At the r2SCAN+D3(BJ)+SOC level, 1T-titanium(IV) telluride shows a DOS near E$_F$ (about ±0.2 eV) of 0.435 states/eV per atom. At the RPA@r2SCAN level, AgCrZr$_2$ (P4/mmm) shows an enthalpy of formation of 0.06 eV per atom. According to PET-OMat-S (machine-learned potential), Fe$_2$NS$_3$ (C2/m) (C2/m configuration, 50% heteroatomic pairs) has a bulk modulus of 180 GPa. At the DFT-HSE06 level, BeCd$_5$Se$_6$ (P3m1) shows an enthalpy of formation of -0.71 eV per atom. According to DFT-HSE06, Bi$_2$K$_2$SSc$_2$ (I4/mmm) has a DOS near E$_F$ (about ±0.2 eV) of 0.113 states/eV per atom. At the rMS-RPBEl level, AsIn$_6$P$_4$Sb (P3m1) shows an atomic volume of 28.2 Å³ per atom. At the DFT-r2SCAN level, B$_5$Bi$_2$P$_2$Sb (R3m) (biaxial ε$_∥$ = -3.6%, (11$\bar{2}$0) plane) shows a cell length c of 42.54 angstrom, a density of 7.030 g/cm^3, an average nearest-neighbor distance of 2.042 angstrom, a minimum first-shell distance around Bi of 2.218 angstrom, a longest Bi bond length in the first coordination shell of 2.310 angstrom and an ε$_{zz}$ (z normal to the (11$\bar{2}$0) plane) of 1.736 %. According to MACE-MPA-0 (machine-learned potential), ScMn2Ge4 (I4/mmm) (remark: without LO-TO splitting) has a highest Γ-point phonon frequency of 249 cm^-1. According to DFT-HSE06, MnGeSe4 (C2/m) (spins alternating (001) planes) has a maximum spin magnetic moment on a single atom of 3.706 Bohr magnetons. According to DFT-r2SCAN, Mg5Lu (P4/mmm) has a density of 3.510 g/cm^3, an average nearest-neighbor distance of 3.091 angstrom, a lattice parameter along the a axis of 3.465 angstrom, a cell length c of 11.69 angstrom and an average distance from the Lu site to its 14 nearest neighbors of 3.421 angstrom. At the LDA (VWN) level, BaCu$_3$O$_4$ (Pm$\bar{3}$n) shows a DOS near E$_F$ (about ±0.4 eV) of 0.666 states/eV per atom. According to rVV10, CrF$_6$InSn (P3) has a lowest optical phonon frequency at Γ (imaginary shown as negative) of 54.72 cm^-1.